Be2Zn3SSe4 (space group Imm2) by PET-OMat-S (machine-learned potential) -> incompressibility 65 GPa